Simulation summary

gas-phase dissociative ionization e⁻ + CoCp(C2Me2) → Co(C2Me2) + Cp⁺ + 2 e⁻, C2Me2: 2-butyne
functional: PBE0-D3(BJ)//ωB97X-D3(BJ)
remark: not checked against measurements; a ground state's spin is unsure
thermodynamic threshold (T = 0 K): 12.28 eV

adsorbate-free Cu (110) facet, C atom (in C3H9Si; bonded to 3 H and Si; one of 3 alike) of the adsorbed product of the step SiMe3(NMe2) → SiMe3* + NMe2*, 0.93 nm⁻² coverage
functional: RPBE ΔSCF on r2SCAN+rVV10 geometries
remark: its lab check passed, but had no case like this; the product may have lower forms
C 1s core-level binding energy relative to EF (calibrated against one experimental peak): 283.80 eV

amorphous InZnO_x (In/Zn = 5/1), H atom (of a hydroxyl; nearest O at 1.009 and 1.53 Å; its O has Zn at 2.17 Å (which has 4 O), In at 2.20 Å (5 O), In at 2.34 Å (3 O)) at interstitial H (charge -1; as a hydroxyl; nearest metals Zn at 2.2 Å, In at 2.4 Å, In at 2.5 Å, In at 2.7 Å and In at 3.1 Å)
functional: r2SCAN
remark: such values missed their lab check, which had only other elements; a learned potential made the glass; the structure isn't a minimum in HSE06; it may ionize in a larger cell; metals trap two of the electrons, and in HSE06 such forms are almost never as stable as charge +1; includes a lasting rearrangement of the glass
nuclear quadrupole coupling constant C_Q of ²H: 0.170 MHz
quadrupole asymmetry parameter η: 0.02

gaseous VPhCl3, name: trichloro(phenyl)vanadium
functional: binary-encounter-Bethe (BEB) theory on Hartree-Fock orbitals with an ωB97M-V threshold
remark: not checked against measurements
rate coefficient for ionization by electron impact (Maxwell–Boltzmann distribution, k_BT_e = 2 eV): 4.3e-16 m³/s
rate coefficient for ionization by electron impact (Maxwell–Boltzmann distribution, k_BT_e = 3 eV): 3.9e-15 m³/s
rate coefficient for ionization by electron impact (Maxwell–Boltzmann distribution, k_BT_e = 5 eV): 2.8e-14 m³/s
rate coefficient for ionization by electron impact (Maxwell–Boltzmann distribution, k_BT_e = 10 eV): 1.5e-13 m³/s

gallium phosphide in F-43m, knocked-on gallium atom, PKA bonded to 4 P, 144-atom supercell, T = 0 K, recoil about 3° off [111] and 3° from the direction to a bonded neighbor, impact parameter 0.1 Å with the P atom 2.4 Å ahead, single trajectory at a PKA energy of 14.3 eV
functional: r2SCAN
remark: not checked against measurements
stored energy of the relaxed damage: 7.16 eV

adsorbate-free Al (111) facet, C atom (in C6MoO5; bonded to O and Mo; one of 5 alike) of reacted Mo(CO)6 (split into C6MoO5 (on Al) and O (on Al)), 0.91 nm⁻² coverage
functional: r2SCAN ΔSCF on r2SCAN+rVV10 geometries
remark: its lab check passed, but had no case like this; other products may be lower
C 1s core-level binding energy relative to EF (calibrated against one experimental peak): 286.13 eV

monoclinic ZrO2 in P21/c, C on O's site next to La on Zr's site, in its lowest form at each charge
functional: HSE06
remark: the supercell may bias an open shell's anisotropy; it may have changed its form; not checked against measurements
formation energy at -2% (001) biaxial strain relative to the unstrained crystal, q = 0: 212 meV

hydroxylated monoclinic HfO2(-111), with 2.3 terminal OH and 2.3 bridging OH per nm², band of the antisymmetric C-H stretch of CH3 bonded to C (3 modes per cell) at the reacting site after the step O-H* + GaEt3 → O-GaEt2* + C2H6, 1.3 nm² cell
functional: r2SCAN+rVV10
remark: the product may have lower forms
mean bond distance of the stretching bonds: 1.095 Å
Cartesian harmonic force constant k coupling the two atoms along their bond: 29.3 eV/Å²

migration of atomic oxygen out toward the stepped (211) face of rhodium, weakest-bound of 7 O adatoms per supercell (9.9 atoms/nm²), from its preferred site 2.15 to 4.3 Å below the surface to its preferred subsurface site in the top 2.15 Å, others still adsorbed
functional: rev-vdW-DF2
remark: not checked against measurements; a whole plane shifted sideways, so it may depend on the slab's size; a lower route may have been missed; not the effective barrier, as the route passes a lower minimum that would trap the atom
saddle-point energy relative to the initial site, ZPE not included: 1.41 eV

amorphous InZnO_x (In/Zn = 1/3), In atom (bonded to 5 O; 3.39 Å from the defect) at interstitial H (charge -1; as a hydroxyl; nearest metals In at 2.4 Å, In at 2.5 Å, Zn at 2.6 Å, Zn at 2.8 Å and In at 3.0 Å)
functional: HSE06 on r2SCAN geometries
remark: such values missed their lab check, which had only other elements; a learned potential made the glass; it may ionize in a larger cell; metals trap two of the electrons, and in HSE06 such forms are almost never as stable as charge +1
nuclear quadrupole interaction constant C_Q(¹¹⁵In): 189 MHz

Ti(N(CH3)2)2Cl2 adsorbed on Al-terminated Al3Ti(110) precovered with 17.1 Al per nm², 1.4 nm² of surface per periodic cell
functional: optB88-vdW//rev-vdW-DF2
remark: the same calculation in rev-vdW-DF2 missed its lab check on clean surfaces
energy of adsorption (negative = exothermic): -0.97 eV
change in adsorbate binding energy from the clean surface (positive = weakened, negative = strengthened): 1.27 eV

bare Ir(111), band of the up-and-down vibration of H bonded to three Ir (one mode per cell) at the reacting site after the step Ru(EtCp)2 → C14H17Ru* + H* (Ru(EtCp)2 dissociates at a C-H bond of an ethyl's CH3), 1.0 nm² cell
functional: rev-vdW-DF2
remark: such values missed their lab check in r2SCAN+rVV10; the product may have lower forms
harm. freq.: 1160 cm-1

electron-induced dipolar dissociation of gaseous SiF3(OAc) into F⁻ and SiF2(OAc)⁺
functional: CCSD(T)//ωB97X-D3(BJ)
remark: not checked against measurements
thermodynamic threshold (T = 0 K): 10.15 eV

amorphous GaZnO_x (Ga/Zn = 1/1), O atom (bonded to 1 Ga and 3 Zn; 3.03 Å from the defect) at interstitial H (charge -1; as a hydroxyl; nearest metals Ga at 2.5 Å, Zn at 2.6 Å, Zn at 2.7 Å, Ga at 2.7 Å and Ga at 3.6 Å)
functional: r2SCAN
remark: not checked against measurements; a learned potential made the glass; metals trap two of the electrons; includes a lasting rearrangement of the glass; without the cell's charged background, about 0.2 eV higher per unit of positive charge; with the core hole its sign may differ
initial-state O 1s core-level binding energy shift relative to the O average in the defect-free film: 0.89 eV
O 1s BE shift (initial state only, same atom, defective minus pristine): 0.70 eV

h-BN in P63/mmc, C on B's site next to a vacancy of N, at the measured lattice, charge +1, spin 1/2, about C2v symmetry, nucleus: N with 3 B at 1.42 to 1.45 Å, 4.03 Å from the atom with the most spin, mean of 2 alike
functional: r2SCAN on HSE06 geometries
remark: in a test radical the isotropic part was over 25% off the all-electron value
¹⁴N Fermi contact hyperfine constant: 11.7 MHz
dipolar hyperfine coupling T of ¹⁴N (A∥ = A_iso + 2T): 1.60 MHz

alpha-Al2O3 in R-3c, Hf on Al's site next to La on Al's site, charge +2, spin 1/2, about C1 symmetry, nucleus: La with 11 O at 2.13 to 3.06 Å, part of the defect, 4.13 Å from the atom with the most spin
functional: HSE06
atomic spin population (Voronoi partitioning): 0.030 electrons
net s-electron spin within the atom's projector augmented-wave sphere: 0.003 electrons
spin-up minus spin-down p occupation in the atom's PAW sphere: 0.019 electrons
atomic d spin population ρd (PAW sphere): 0.009 electrons
f-projected spin magnetization within the atom's PAW sphere: 0.002 electrons